DFT results

* SrO2(001) on a hexagonal CdSe(10-10) substrate: r²SCAN+rVV10 with HSE06 band edges valence band offset Ev(SrO2) − Ev(CdSe) -0.99 eV, conduction band offset Ec(SrO2) − Ec(CdSe) 2.26 eV
* cubic PbTiO3(100) on an orthorhombic CaSnO3(010) substrate: r²SCAN+rVV10 with HSE06 band edges valence band offset Ev(PbTiO3) − Ev(CaSnO3) 1.31 eV, conduction band offset Ec(PbTiO3) − Ec(CaSnO3) -0.19 eV
* Si3Ge(110) [diamond structure (100)] on a ThOS(001) substrate: r²SCAN+rVV10 with HSE06 band edges valence band offset Ev(Si3Ge) − Ev(ThOS) 1.78 eV, conduction band offset Ec(Si3Ge) − Ec(ThOS) 0.76 eV
* FeAs2(010) on an Ag2O3(010) substrate: r²SCAN+rVV10 with HSE06 band edges valence band offset Ev(FeAs2) − Ev(Ag2O3) 0.53 eV, conduction band offset Ec(FeAs2) − Ec(Ag2O3) 0.15 eV
* RbIO3(11-20) on an AlAs(110) substrate: r²SCAN+rVV10 with HSE06 band edges valence band offset Ev(RbIO3) − Ev(AlAs) -2.54 eV, conduction band offset Ec(RbIO3) − Ec(AlAs) -0.93 eV
* tetragonal GeO2(100) on a Ba2ZrO4(001) substrate: r²SCAN+rVV10 with HSE06 band edges valence band offset Ev(GeO2) − Ev(Ba2ZrO4) -2.86 eV, conduction band offset Ec(GeO2) − Ec(Ba2ZrO4) -3.72 eV
* BaSnF6(01-12) on a cubic HfO2(110) substrate: r²SCAN+rVV10 with HSE06 band edges valence band offset Ev(BaSnF6) − Ev(HfO2) -3.63 eV, conduction band offset Ec(BaSnF6) − Ec(HfO2) -1.31 eV
* CuInTe2(001) on a cubic CuI(100) substrate, coincidence cell 2: r²SCAN+rVV10 with HSE06 band edges (remark: not checked against measurements) valence band offset Ev(CuInTe2) − Ev(CuI) 0.19 eV, conduction band offset Ec(CuInTe2) − Ec(CuI) -1.53 eV